Substitutional P on the O site (P_{O}) in cubic Ba2TiSnO6 (Fm-3m) (on 1 of 24 sublattice sites) was studied in HSE06, where its calculated largest spacing between adjacent energy levels near the Fermi level equals 1.458 eV, its calculated energy of the lowest unoccupied state relative to the highest occupied state equals 0.759 eV, its total spin magnetic moment of the cell equals 1 μB and its maximum site-projected spin moment equals 0.357 μB.
Within r2SCAN, substitutional Nb on the Sc site (Nb_{Sc}) in tetragonal Sc2Mn2CSi2 (I4/mmm) (on 1 of 10 sublattice sites) (remark: doubtful) is found to have an electronic DOS in a window of about ±0.4 eV centered on the Fermi energy of 0.623 states/eV per atom, a total spin magnetic moment of the cell of 12.09 μB and a maximum site-projected spin moment of 2.235 μB.
Within HSE06, the (110) orthorhombic In2SeS surface (Pmn21) (11.4 Å thick film) is found to have a calculated band gap of 1.35 eV.
Within PET-OMat-S (machine-learned potential), the (110) tetragonal MgLa2N2 surface (I4/mmm) (10.6 Å thick film) is found to have a surface energy σ of 0.59 J/m^2.
Within PBEsol, the (010) monoclinic CsHgBrI2 surface (P21/m) (16.8 Å thick film) is found to have an E_vac − E_VBM of 5.95 eV.
Within LDA (VWN), the (100) tetragonal MgCe2Cu2 surface (P4/mbm) (3.9 Å thick film) is found to have a net magnetic moment μ of 0.48 Bohr magnetons per atom.
The (110) surface of Mg5Hf3 (P4/mmm) (4.4 Å film) was studied in r2SCAN, where its electronic DOS in a window of about ±0.2 eV centered on the Fermi energy equals 0.828 states/eV per atom.
Within r2SCAN, substitutional Ni on the Cu site (Ni_{Cu}) (site 9 of 10) in triclinic AgCu19 (P-1) (on 1 of 38 sublattice sites) is found to have a substitution energy of 0.06 eV.
the (110) orthorhombic Zr2InAl surface (Pmmm) (7.5 Å thick film) was studied in PBEsol, where its workfunction equals 4.14 eV.
the (100) tetragonal Sr2SnSb2 surface (P4/mbm) (8.2 Å thick film) was studied in HSEsol+SOC, where its electronic DOS in a window of about ±0.2 eV centered on the Fermi energy equals 0.458 states/eV per atom.
the (001) NaInSi2O6 clinopyroxene surface (7.7 Å thick film) was studied in vdW-DF2, where its calculated minimum direct band gap equals 0.982 eV.
Within HSE06, AlB2AsPSb (Cm) is found to have a bulk modulus K of 105 GPa.
the (010) orthorhombic VIr5 surface (Cmmm) (11.4 Å thick film) was studied in PBEsol, where its electronic DOS in a window of about ±0.2 eV centered on the Fermi energy equals 0.888 states/eV per atom.
Th substituting for Ce in CsCeCuS3 (Cmcm) (1 in 6) was studied in HSE06, where its calculated largest spacing between adjacent energy levels near the Fermi level equals 1.935 eV and its calculated energy of the lowest unoccupied state relative to the highest occupied state equals 1.935 eV.
Within PBEsol, a neutral Cu self-interstitial (Cu_{i}) in cubic TiCu3S4 (P-43m) (cell size N_atoms = 32) is found to have a maximum atomic displacement in the host lattice of 0.086 angstrom.
the (001) monoclinic Nb2VC2 surface (C2/m) (16.5 Å thick film) was studied in optB88-vdW (remark: doubtful: it includes the strain energy of another functional's geometry), where its surface energy σ equals 2.79 J/m^2.
Within r2SCAN, substitutional As on the Si site (As_{Si}) in tetragonal Mg2LaSi2 (I4/mmm) (dopant: As, 10%) is found to have an electronic DOS in a window of about ±0.4 eV centered on the Fermi energy of 0.386 states/eV per atom.
Within LDA, tetragonal HfPdNi (I4mm) (remark: doubtful: it includes the strain energy of another functional's geometry) is found to have a ΔEf of -0.60 eV atom⁻¹.
orthorhombic SrPd2Al (Pmmn) was studied in LDA, where its electronic DOS in a window of about ±0.2 eV centered on the Fermi energy equals 0.342 states/eV per atom.
Within MACE-MPA-0 (machine-learned potential), a neutral As vacancy (V_{As}) (site 2 of 5) in trigonal In4Al2PAs5 (P3m1) (36-atom cell, μi = μi(pure element)) is found to have an E_form of 2.97 eV.
the (110) tetragonal Mg3PtPd2 surface (P4/mmm) (12.7 Å thick film) was studied in MS-B86bl, where its electronic DOS in a window of about ±0.2 eV centered on the Fermi energy equals 0.406 states/eV per atom.
Neutral antisite Co on the Pt sublattice (Co_{Pt}) in tetragonal FeCo2Pt (P4/mmm) (32-atom cell, μi = μi(pure element)) was studied in r2SCAN+rVV10, where its E_form equals 0.76 eV.
Within r2SCAN+SOC, triclinic Ta5Cu (P-1) is found to have a volume per atom of 17.1 Å3/atom.
Substitutional Al on the B site (Al_{B}) in tetragonal Sc2Rh5B2Si (P4/mbm) (on 1 of 8 sublattice sites) was studied in r2SCAN, where its electronic DOS in a window of about ±0.4 eV centered on the Fermi energy equals 0.263 states/eV per atom.